Calculated properties

With r2SCAN+rVV10, we obtain for an F atom (in F4W; bonded to W, and to Al of the surface) of reacted WF6 (split into F4W (on Al and Ru) and 2 × F (on Al and Ru)) on clean RuAl(110) (coverage 1.00 per nm²) (remark: other products may be lower) a F-W bond distance of 2.01 angstrom, a F–Al bond length to the surface of 1.96 angstrom and a height above the topmost non-hydrogen atom of the adsorbate-free surface of 2.1 angstrom.
Calculations on an F atom (in F5W; bonded to W; one of 5 alike) of reacted WF6 (split into F5W (on O) and F (on Si)) on am-SiO$_2$ with a surface OH concentration of 4.1 per nm² (coverage 0.69 per nm²) with r2SCAN+rVV10 (remark: one small patch, and a learned potential made the glass; the surface is metastable, as it has a lower form; other products may be lower) yield a F-W bond distance of 1.84 angstrom and a height above the topmost non-hydrogen atom of the adsorbate-free surface of 2.0 angstrom.
With r2SCAN+rVV10, we obtain for an F atom (in F5W; bonded to W, and to Si of the surface) of reacted WF6 (split into F5W (on Si) and F (on Si)) on bare NiSi(010), in the setting Pnma, whose b is the shortest axis (coverage 0.89 per nm²) (remark: the thin slab distorts; the surface is metastable, as it has a lower form; other products may be lower) a F-W bond distance of 2.18 angstrom, a F–Si bond length to the surface of 1.71 angstrom and a height above the topmost non-hydrogen atom of the adsorbate-free surface of 1.7 angstrom.
With r2SCAN+rVV10, we obtain for an F atom (in F4W; bonded to W; one of 4 alike) of the adsorbed product of the step WF5* → WF4* + F* (earlier: WF6 dissociates at its bond to F) on clean Ir(111) (coverage 0.98 per nm²) (remark: the product may have lower forms) a F-W bond distance of 1.86 angstrom and a height above the topmost non-hydrogen atom of the adsorbate-free surface of 3.0 angstrom.
Calculations on an F atom (bonded to W; one of 6 alike) of intact adsorbed WF6 on β-Si3N4(0001) with 6.0 NH2 and 6.0 NH per nm² (coverage 0.67 per nm²) with r2SCAN+rVV10 yield a F-W bond distance of 1.88 angstrom and a height above the topmost non-hydrogen atom of the adsorbate-free surface of 1.5 angstrom.
With r2SCAN+rVV10, we obtain for an F atom (in F5W; bonded to W; one of 3 alike) of the adsorbed product of the step WF6 → WF5* + F* on (110) surface of molybdenum with a 2×1 superstructure of oxygen in threefold hollows at half-monolayer coverage (coverage 0.89 per nm²) (remark: the product may have lower forms) a F-W bond distance of 1.85 angstrom and a height above the topmost non-hydrogen atom of the adsorbate-free surface of 2.7 angstrom.
With r2SCAN+rVV10, we obtain for an F atom (in F5W; bonded to W) of the adsorbed product of the step WF6 → WF5* + F* on clean W(110) (coverage 0.88 per nm²) (remark: the product may have lower forms) a F-W bond distance of 1.91 angstrom and a height above the topmost non-hydrogen atom of the adsorbate-free surface of 4.0 angstrom.
Calculations on an F atom (in F4W; bonded to W, and to Al of the surface) of reacted WF6 (split into F4W (on Al and O) and 2 × F (on Al)) on clean (0001) face of Al$_2$O$_3$ in the alpha phase (coverage 0.73 per nm²) with r2SCAN+rVV10 (remark: other products may be lower) yield a F-W bond distance of 2.16 angstrom, a F–Al bond length to the surface of 1.74 angstrom and a height above the topmost non-hydrogen atom of the adsorbate-free surface of 1.9 angstrom.